Calculated properties

Formula; Symmetry; Case; Theory; Remark; Result
CdSiAs₂; R3m; (0001) in-plane biaxial strain of -2.4%; PET-MAD-S 1.6 (machine-learned potential); -; "strain energy 9.091 meV/atom; mean biaxial stress (tension positive) -2.482 GPa"
IrPtSi2; Pmn21; -0.5% uniaxial strain along [100]; PET-OMAD-S (machine-learned potential); -; "strain energy 0.144 meV/atom; σ_uniaxial (tensile > 0) -0.638 GPa"
ferroelectric orthorhombic ZrO₂; -; uniaxial strain ∥ [001]: -0.8%; rigid-ion Morse (force field); -; "strain energy 0.991 meV/atom; σ_uniaxial (tensile > 0) -3.466 GPa"
HfZrNbN3; P3m1; +3% uniaxial strain along [0001]; DFT (PBEsol); doubtful; strain energy 10.25 meV/atom
K₂AuAs; Cmcm; (001) in-plane biaxial strain of -1%; DFT (PBEsol); -; "strain energy 0.918 meV/atom; mean biaxial stress (tension positive) -0.507 GPa"
Y₂InGaO₆; R3; under +1.5% shear between [11̄00] and [0001]; PET-MAD-S 1.6 (machine-learned potential); -; "strain energy 0.622 meV/atom; tangential stress 1.025 GPa"
orthorhombic ZnSiN₂; -; (010) in-plane biaxial strain of -1%; DFT (PBE); -; "strain energy 2.675 meV/atom; mean biaxial stress (tension positive) -3.954 GPa"
ZnGeN2; R3m; +1.6% biaxial strain in the (0001) plane, other dimensions held; PET-OMAD-S (machine-learned potential); -; "strain energy 6.897 meV/atom; mean biaxial stress (tension positive) 5.832 GPa"
V2W3C2N3; Pm; +1.5% biaxial strain in the (001) plane; CHGNet 0.3.0 (machine-learned potential); -; "strain energy 4.901 meV/atom; mean biaxial stress (tension positive) 5.342 GPa"
KLiH2O2; Pm; -3% biaxial strain in the (100) plane, other dimensions held; SevenNet-l3i5 (machine-learned potential); -; "strain energy 4.640 meV/atom; mean biaxial stress (tension positive) -2.032 GPa"
Ga₃ScO₆; Cm; (001) in-plane biaxial strain of -3.6%; GFN1-xTB (tight binding); -; "strain energy 21.46 meV/atom; mean biaxial stress (tension positive) -9.060 GPa"
NaSbTe₂; R3̄m; uniaxial strain ∥ [0001]: +2.4%; DFT (PBEsol); -; "strain energy 1.493 meV/atom; σ_uniaxial (tensile > 0) 0.732 GPa"
Ba2TiPbO6; Fm-3m; -1.2% biaxial strain in the (001) plane; PET-OMat-S (machine-learned potential); -; "strain energy 3.430 meV/atom; mean biaxial stress (tension positive) -3.204 GPa"
In₄As₃Sb; Cm; (001) in-plane biaxial strain of +2%; DFT-LDA; -; "strain energy 6.212 meV/atom; mean biaxial stress (tension positive) 1.673 GPa"
BaSrTi₂O₆; Pmm2; (100) in-plane biaxial strain of -0.5%; DFT (PBEsol); doubtful: the cells may differ in a second way, such as a distortion that only some of them made, so their differences needn't come from the stated change; "strain energy -0.039 meV/atom; mean biaxial stress (tension positive) -0.573 GPa"
WMo; Cmme; +0.8% biaxial strain in the (001) plane; EAM (force field); -; "strain energy 3.099 meV/atom; mean biaxial stress (tension positive) 3.889 GPa"